DFT results

Q: What does MACE-MPA-0 (machine-learned potential) give for LaIrSiN (P4/nmm) (remark: without LO-TO splitting)?
A: The highest zone-center phonon frequency is 660 cm⁻¹.

Q: What does PBEsol give for HfZr3Mo6Cr2 (R3m)?
A: The density of states within about 0.4 eV of the Fermi level is 0.684 states/eV per atom, the shear modulus (Hill average) is 62.37 GPa, the Young's modulus (Hill average) is 169.7 GPa, the highest zone-centre vibration of the computed cell is 341.9 cm⁻¹, the energy of mixing from Hf2Mo3Cr and Zr2Mo3Cr in the R-3m structure is -0.283 meV/atom and the Poisson's ratio (Hill average) is 0.360.

Task: estimate the PBEsol result for MnV2S4 (P-1) (remark: not the ground state; doubtful).
Answer: volume 14.4 Å³ per atom

Q: What does HSE06 give for Ba2Mg2P2O (I4/mmm)?
A: The bulk modulus is 45 GPa.

Task: estimate the PBEsol result for In2Al3P5 (I-4m2).
Answer: transverse speed of sound in a polycrystal 3.369 km/s and elastic Debye temperature 397.3 K

Q: What does HSEsol give for MgZnCd2Te4 (Pm)?
A: The theoretical band gap is 1.94 eV.

Task: estimate the vdW-DF-C09 result for Zn5SSe3Te (R3m).
Answer: density of states within about 0.2 eV of the Fermi level 0.166 states/eV per atom

Task: estimate the LDA result for YNaSSe (Cmmm).
Answer: volume 22.5 Å³ per atom